formula & system & theory & remark & result \\
\hline
gallium antimonide & vacancy–gallium complex (VSb–GaSb), charge -1, atom: Sb with 4 Ga at 2.65 to 2.68 Å, 4.3 Å from the defect & HSE06 ΔSCF on r2SCAN geometries & such values missed their lab check, which had only other elements; one k-point can split like atoms by about 0.3 eV & ΔBE(Sb 3d) vs. defect-free bulk -0.31 eV \\
rutile germanium oxide & antimony–fluorine complex (SbGe–FO), charge 0, atom: Sb with 5 O at 2.02 to 2.16 Å and 1 F at 2.35 Å, part of the defect & r2SCAN ΔSCF & such values missed their lab check, which had only other elements & Sb 3d XPS chemical shift vs. Sb on the Ge site (q = +1) -2.42 eV; initial-state Sb 3d binding-energy shift with respect to the Sb_Ge defect with charge +1 -2.24 eV; final-state contribution to the Sb 3d core-level shift relative to Sb on the Ge site in charge state +1 -0.18 eV \\